rev-vdW-DF2//r2SCAN+rVV10 predicts that the etch step (*Si)SiF3 + F(g) → *Si• + SiF4(g) (F• breaking the last Si-Si back bond; once the site has reacted with 2 F2) on Si(111), with one F on each top Si atom (1.15 nm² cell) (remark: not checked against measurements; an adsorbed atom starts beneath the surface; its electronic state is in doubt) has an energy of the adsorbed products relative to the separated reactants, before desorption of -5.23 eV and an energy of the desorbed gaseous product relative to its adsorbed state of 0.29 eV.

RPBE//rev-vdW-DF2 predicts that the reaction SiF2N(CH3)2* → N(CH3)2* + SiF2* on Si-terminated tetragonal MoSi2(112) (remark: not checked against measurements) has a ΔE$_{r}$ (each adsorbed species calculated separately) of 0.17 eV.

r2SCAN+rVV10//rev-vdW-DF2 predicts that the surface reaction CH$_{2}$OH_ads → HCHO_ads + H_ads on TiN(100), N/Ti termination (remark: not checked against measurements) has a ΔE$_{r}$ (each adsorbed species calculated separately) of -0.08 eV.

optB88-vdW//rev-vdW-DF2 predicts that Al(CH$_{3}$)(a) → Al(a) + CH$_{3}$(a) on the (110) face of NiAl exposing both Al and Ni (remark: this method puts whole depositions too far uphill) has a ΔE$_{r}$ (each adsorbed species calculated separately) of 1.33 eV.

rev-vdW-DF2//r2SCAN+rVV10 gives the reaction [C2H6N]* + MoO2Cl2 → Cl* + [C2H6N]MoO2Cl at a full inhibitor layer of (dimethylamino)trimethylsilane (bound by SiMe3(NMe2) → SiC3H9* + C2H6N*; 0.8 per nm²) on HfO$_{2}$ (amorphous, bare surface) (A = 1.19 nm² per cell) (remark: not checked against measurements; one patch of a glass that a learned potential made) an overall reaction energy, separated reactants to separated products of -0.79 eV.

r2SCAN+rVV10 predicts that the reaction HfCl4 → HfCl3* + Cl* at a full inhibitor layer of 3-hexyne (bound by hexyne → C6H9* + H*; 2.6 per nm²) on bare C54-TiSi2(001) (1.57 nm² cell) (remark: not checked against measurements; other bonds change too; the slab has a lower form) has a reaction energy from the separated reactants to the adsorbed products of 0.61 eV.

r2SCAN+rVV10 gives the reaction Sc-O + H2O → Sc-OH + H-O of one molecule with one Sc-O bond in Sc$_{2}$O$_{3}$ in non-crystalline form (for a single typical 2.14 Å bond, target Sc 6-fold coordinated by O, leaving O 4-fold by Sc at 97°, 98° and 118° to the bond) (remark: this method missed its lab check on reaction energies; a learned potential made the glass; other bonds change too; the search is unsure in glasses with a metal; the attacked bond doesn't fully break) an energy of the product minus that of the free molecule plus the empty glass of 1.47 eV.

r2SCAN+rVV10 gives the reaction Ge-O + H2 → Ge-H + H-O of one molecule with one Ge-O bond in GeO$_{2}$ in non-crystalline form (mean value for 3 representative bonds) (remark: this method missed its lab check on reaction energies; a learned potential made the glass; reducing the cations instead may be far more favourable) an energy of the product minus that of the free molecule plus the empty glass of 0.39 eV.

r2SCAN+rVV10 predicts that the reaction B-N + HF → B-F + H-N of one molecule with one B-N bond in amorphous SiBCN (hydrogen content 8 at.%, cell composition Si$_{28}$B$_{24}$N$_{54}$C$_{8}$H$_{10}$) (mean value for 3 representative bonds) (remark: this method missed its lab check on reaction energies; the glass is a bond-switching model; this glass's gap and easiest reactions may be those of defects; many such bonds gave no path; at some sites the attacked bond doesn't fully break) has an energy of the product minus that of the free molecule plus the empty glass of -0.71 eV.

rev-vdW-DF2//r2SCAN+rVV10 gives the reaction [S]* + HfCp(NMe2)3 → NMe2* + [S]Hf(C5H5)(NMe2)2* (HfCp(NMe2)3 = (cyclopentadienyl)tris(dimethylamido)hafnium) at a full inhibitor layer of butanethiol (bound by BuSH → C4H9* + S* + ½ H2; 2.7 per nm²) on bare tungsten(110) (A = 1.48 nm² per cell) (remark: not checked against measurements) a reaction energy from the separated reactants to the adsorbed products of 0.69 eV and an overall reaction energy, separated reactants to separated products of 3.26 eV.

rev-vdW-DF2 predicts that the elementary step CCHCCHC* + * → CCHC* + CHC* on Ru(0001) (remark: not checked against measurements) has a ΔE$_{r}$ (each adsorbed species calculated separately) of 0.12 eV.

RPBE//r2SCAN+rVV10 gives the reaction O-H* + O-BCl2* → (O)2BCl* + HCl (later ligand exchange; following O-H* + BCl3 → O-BCl2* + HCl; the grafted B is bonded to one O and one OH of the surface) on amorphous SiO$_{2}$ with 4.1 OH/nm² (A = 1.45 nm² per surface cell) (remark: not checked against measurements; one patch of a glass that a learned potential made) an overall reaction energy, products separated of -0.55 eV, a reaction energy to the adsorbed products, before desorption of -0.44 eV and an energy needed to release the adsorbed product into the gas phase of -0.10 eV.